DFT results

Task: estimate the HSE06 at r²SCAN's lattice result for the complex formed by O on the F site and a native F interstitial in cubic CaF2 (space group Fm-3m) (0 charge state, C_3v configuration) (remark: the ground state's spin is unsure; the defect has a further local mode, which wasn't calculated).
Answer: O–F bond length at the defect 1.449 Å